Computed values

With HSE06-D3(BJ)//r2SCAN+rVV10, we obtain for the reaction [C2H3O2]* + Mo(PhEt)2 → [C2H3O2]Mo(PhEt)* + PhEt (Mo(PhEt)2 = bis(ethylbenzene)molybdenum) at a full inhibitor layer of acetic acid (bound by AcOH + NH2* → C2H3O2* + NH3; 4.3 per nm²) on a-Si₃N₄ slab terminated by NH₂ (4.3 nm⁻²) and NH (4.3 nm⁻²) (in-plane cell area 1.16 nm²) (remark: not checked against measurements; its edge-sharing tetrahedra may be unusually reactive; one patch of a glass that a learned potential made; the slab has a lower form) a reaction energy (from the separated reactants to the adsorbed products) of 0.98 eV and a reaction energy (from the separated reactants to the separated products) of 0.56 eV.
Calculations on OH* dissociation to H* and O* on the Al-terminated Al₃Ti(110) surface with r2SCAN+rVV10//rev-vdW-DF2 (remark: not checked against measurements) yield a reaction energy (each species adsorbed separately) of -0.70 eV.
With rev-vdW-DF2//r2SCAN+rVV10, we obtain for the reaction RuO4 → RuO3* + O* at a full inhibitor layer of benzotriazole (bound by benzotriazole → C6H4N3* + ½ H2; 4.7 per nm²) on clean Cu(111) (in-plane cell area 1.48 nm²) (remark: not checked against measurements; the inhibitors move aside, over an unknown barrier) a reaction energy (from the separated reactants to the adsorbed products) of -0.91 eV.
With optB88-vdW//rev-vdW-DF2, we obtain for the reaction CH3CH2OH* → CH3CHOH* + H* on Mo(110) precovered with 5.3 Br per nm² (1.12 nm² cell) (remark: not checked against measurements; the layer rearranges into a higher form than its reference, and a lower one may exist) a reaction energy (each species adsorbed separately) of 0.19 eV.
Calculations on the reaction SiClI₂* → SiClI* + I* on Ru/Si-terminated CsCl-type RuSi(110) with rev-vdW-DF2 (remark: not checked against measurements) yield a reaction energy (each species adsorbed separately) of 0.07 eV.
Calculations on the reaction [C4H10O2Si]H* + Ru(EtCp)2 → [C4H10O2Si]Ru(EtCp)* + EtCpH (Ru(EtCp)2 = bis(ethylcyclopentadienyl)ruthenium) at a full inhibitor layer of butyltrihydroxysilane (bound by Si(nBu)(OH)3 + H* → SiC4H11O2* + H2O; 2.8 per nm²), less one molecule per cell, on amorphous SiO₂ with 4.1 OH/nm² (in-plane cell area 1.45 nm²) with ωB97M-V//r2SCAN+rVV10 (remark: not checked against measurements; one patch of a glass that a learned potential made; the separated products may be too high; the slab has a lower form) yield a reaction energy (from the separated reactants to the separated products) of 1.80 eV.
With rev-vdW-DF2//r2SCAN+rVV10, we obtain for the reaction [C4H9S]* + AlMe2(OiPr) → Me* + [C4H9S]AlMe(OiPr)* (AlMe2(OiPr) = isopropoxodimethylaluminium) at a full inhibitor layer of butanethiol (bound by BuSH → C4H9S* + ½ H2; 5.7 per nm²), less one molecule per cell, on clean Ru(0001) (in-plane cell area 1.57 nm²) (remark: not checked against measurements; the separated products may be too high) a reaction energy (from the separated reactants to the separated products) of 1.08 eV.
With optB88-vdW//rev-vdW-DF2, we obtain for the reaction Ru(EtCp)* → Ru* + (EtCp)* on Al-terminated RuAl(100) (remark: this method puts whole depositions too far uphill) a reaction energy (each species adsorbed separately) of 1.39 eV.
With r2SCAN+rVV10, we obtain for the reaction [C2H6N]* + Mo(C6H6)2 → [C2H6N]Mo(C6H6)* + C6H6 at a full inhibitor layer of bis(dimethylamino)dimethylsilane (bound by SiMe2(NMe2)2 → SiC4H12N* + C2H6N*; 1.1 per nm²) on bare TiN(100) (1.78 nm² cell) (remark: not checked against measurements; a structure isn't fully relaxed; other bonds change too) a reaction energy (from the separated reactants to the separated products) of -0.37 eV.
With rev-vdW-DF2//r2SCAN+rVV10, we obtain for the reaction [C2H3O2]* + Ru(tmm)(CO)3 → [C2H3O2]Ru(tmm)(CO)2* + CO (Ru(tmm)(CO)3 = tricarbonyl(trimethylenemethane)ruthenium) at a full inhibitor layer of acetic acid (bound by AcOH + OH* → C2H3O2* + H2O; 5.6 per nm²) on Cu native-oxide surrogate, Cu₂O(100) with 5.6 bridging OH per square nanometer (in-plane cell area 1.43 nm²) (remark: not checked against measurements; the separated products may be too high) a reaction energy (from the separated reactants to the separated products) of 1.16 eV.
With optB88-vdW//rev-vdW-DF2, we obtain for the reaction Ti(N(CH3)2)2Cl* → Ti(N(CH3)2)2* + Cl* on Si-terminated C49-TiSi2(021) (axes a < c < b) (remark: this method puts whole depositions too far uphill) a reaction energy (each species adsorbed separately) of 0.03 eV.
Calculations on cyclo[CH(SiH₂)CHCHCHCH]* -> cyclo[CH(SiH)CHCHCHCH]* + H* on Si-terminated Mo₃Si(110) with optB88-vdW//rev-vdW-DF2 (remark: not checked against measurements) yield a reaction energy (each species adsorbed separately) of 0.43 eV.
With optB88-vdW//rev-vdW-DF2, we obtain for the reaction CH3C(CH2)CH3* → CH3C(CH)CH3* + H* on Ir(111) (remark: not checked against measurements) a reaction energy (each species adsorbed separately) of -0.14 eV.
With r2SCAN+rVV10//rev-vdW-DF2, we obtain for the reaction CH3N* → CH3* + N* on Rh(111) (remark: not checked against measurements; the slab's lower magnetic state isn't used) a reaction energy (each species adsorbed separately) of 0.16 eV.
With r2SCAN+rVV10, we obtain for the reaction MoCl5 → MoCl4* + Cl* at a full inhibitor layer of 3-hexyne (bound by hexyne + H* → C6H11*; 2.7 per nm²) on amorphous MoO₃ with 4.1 OH/nm² (model of the native oxide on Mo) (in-plane cell area 1.46 nm²) (remark: not checked against measurements; a product has no bond to the surface, and might desorb; a surface atom is drawn up, over an unknown barrier; may be too low, as electrons probably enter the slab's coarsely sampled conduction band; one patch of a glass that a learned potential made) a reaction energy (from the separated reactants to the adsorbed products) of -1.63 eV.
Calculations on the reaction Ni(tmeda)(C2H5)Cl* → Ni(tmeda)(C2H4)Cl* + H* on Al/Ni-terminated NiAl(110) (tmeda: tetramethylethylenediamine) with rev-vdW-DF2 (remark: this method puts whole depositions too far uphill; a bond is so stretched that an adsorbate may be little more than its pieces) yield a reaction energy (each species adsorbed separately) of -0.36 eV.
With optB88-vdW//rev-vdW-DF2, we obtain for the process MoO₂(NH)(a) → MoO(OH)N(a) on a β-Mo₂N(001) slab terminated by Mo/N (remark: this method puts whole depositions too far uphill) a reaction energy (each species adsorbed separately) of 0.40 eV.
Calculations on HCN* dissociation to CH* + N* over Si-terminated TiSi(210) (lattice constants b < c < a) with r2SCAN+rVV10//rev-vdW-DF2 (remark: not checked against measurements) yield a reaction energy (each species adsorbed separately) of -0.67 eV.
With RPBE//rev-vdW-DF2, we obtain for SiFN(CH₃)₂(a) → SiN(CH₃)₂(a) + F(a) on the Si-terminated (111) face of CoSi₂ (remark: not checked against measurements) a reaction energy (each species adsorbed separately) of 0.01 eV.
Calculations on cleavage of the Al–N(CH₃)₂ bond in adsorbed Al(N(CH₃)₂)(CH₃)₂, yielding Al(CH₃)₂* + N(CH₃)₂*, on Al/Sc-terminated Al₃Sc(111) with r2SCAN+rVV10//rev-vdW-DF2 (remark: this method puts whole depositions too far uphill) yield a reaction energy (each species adsorbed separately) of 0.21 eV.
Calculations on the reaction [C3H4F3S]* + MoO2Cl2 → Cl* + [C3H4F3S]MoO2Cl at a full inhibitor layer of CF3C2H4SH (bound by CF3C2H4SH + OH* → C3H4SF3* + H2O; 2.7 per nm²) on amorphous Al2O3 with 7.2 OH per nm² (1.11 nm² cell) with optB88-vdW//r2SCAN+rVV10 (remark: not checked against measurements; one patch of a glass that a learned potential made; the slab has a lower form) yield a reaction energy (from the separated reactants to the separated products) of 0.12 eV.
Calculations on surface decomposition of SiCl₄* to SiCl₃* + Cl* on the Si termination of tetragonal-phase MoSi₂(112) with rev-vdW-DF2 (remark: not checked against measurements) yield a reaction energy (each species adsorbed separately) of -1.45 eV.
Calculations on the reaction In-O + H2O → In-OH + H-O of one molecule with one In-O bond in glassy In₂O₃ (at one representative 2.23 Å In–O bond, attacked In coordinated by 6 O, leaving O by 4 In at 101°, 103° and 114° to that bond) with r2SCAN on r2SCAN+rVV10 geometries (remark: the same calculation in r2SCAN+rVV10 missed its lab check on reaction energies; a learned potential made the glass; other bonds change too; the search is unsure in glasses with a metal; includes a lasting rearrangement of the glass) yield a reaction energy (from the free gas and the empty glass, negative if favourable) of 0.69 eV.
Calculations on the etch step (*Ge)GeCl3 → *GeCl + GeCl2(g) (GeCl2 leaving; once the site has reacted with 2 Cl2) on Si0.5Ge0.5(100)-(2×1), with one Cl on each dimer atom (at a site where one Ge atom starts bonded to Cl at 2.17, Cl at 2.17, Cl at 2.18, Ge at 2.57 Å, 1.22 nm² cell) with HSE06-D3(BJ)//r2SCAN+rVV10 (remark: r2SCAN+rVV10 missed its lab check on desorption; includes the strain of a crowded layer; one random arrangement of the alloy) yield a reaction energy (to the separated products) of 0.40 eV and a desorption energy of the gaseous product of 0.58 eV.
With r2SCAN+rVV10//rev-vdW-DF2, we obtain for the reaction SiH2OCH3* → SiHOCH3* + H* on Si-terminated TaSi2(10-12) (remark: not checked against measurements; the surface itself rearranges) a reaction energy (each species adsorbed separately) of -0.14 eV.
Calculations on the reaction MoOCl4 → MoOCl3* + Cl* on bare NiSi(010), in the setting Pnma, whose b is the shortest axis (1.13 nm² cell) with RPBE//r2SCAN+rVV10 (remark: not checked against measurements; a structure isn't fully relaxed; the slab has a lower form) yield a reaction energy (from the separated reactants to the adsorbed products, with the surface annealed) of -2.55 eV.
Calculations on the reaction Si-N + H2O → Si-OH + H-N of one molecule with one Si-N bond in amorphous SiBCN containing 8 atomic percent hydrogen (modeled as Si₂₈B₂₄N₅₄C₈H₁₀) (for one 1.74 Å Si–N linkage taken as typical, its attacked Si having 4 bonds to N and its outgoing N having 1 to B and 2 to Si, at 116° and 121° to the linkage) with r2SCAN+rVV10 (remark: this method missed its lab check on reaction energies; the glass is a bond-switching model; other bonds change too; this glass's gap and easiest reactions may be those of defects; the attacked bond doesn't fully break) yield a reaction energy (from the free gas and the empty glass, negative if favourable) of 0.66 eV.
With rev-vdW-DF2//r2SCAN+rVV10, we obtain for the reaction MoO2Cl2 → MoOCl2* + O* at a full inhibitor layer of acetylacetone (enol) (bound by Hacac → C5H7O2* + ½ H2; 2.7 per nm²) on clean Co(0001) (in-plane cell area 1.47 nm²) (remark: not checked against measurements; the inhibitors move aside, over an unknown barrier) a reaction energy (from the separated reactants to the adsorbed products) of -0.49 eV.
Calculations on the reaction SiH3Cl* → SiH3* + Cl* on Si-terminated IrSi(011) (axes b < a < c) with RPBE//rev-vdW-DF2 (remark: not checked against measurements) yield a reaction energy (each species adsorbed separately) of -1.52 eV.
Calculations on the surface reaction SiF₂I₂_ads → SiF₂I_ads + I_ads on CoSi(100), Co/Si termination with optB88-vdW//rev-vdW-DF2 (remark: not checked against measurements) yield a reaction energy (each species adsorbed separately) of -1.53 eV.
With optB88-vdW//rev-vdW-DF2, we obtain for the reaction ZrCl* → Zr* + Cl* on Si-terminated ZrSi2(021) (axes c < a < b) (remark: this method puts whole depositions too far uphill) a reaction energy (each species adsorbed separately) of 0.72 eV.
With HSE06-D3(BJ)//r2SCAN+rVV10, we obtain for the reaction O-H* + Ru(EtCp)2 → O-Ru(EtCp)* + EtCpH (Ru(EtCp)2 = bis(ethylcyclopentadienyl)ruthenium) on amorphous Si₂N₂O surface model with NH₂, OH and NH groups at respective areal densities of 1.7, 3.4 and 3.4 nm⁻² (in-plane cell area 1.18 nm²) (remark: not checked against measurements; its edge-sharing tetrahedra may be unusually reactive; one patch of a glass that a learned potential made; the slab has a lower form) a reaction energy (from the separated reactants to the adsorbed products) of 0.58 eV, a reaction energy (from the separated reactants to the separated products) of 2.13 eV, a reaction energy (from the separated reactants to the separated products, with the surface annealed) of 2.05 eV and a desorption energy of the gaseous product of 1.55 eV.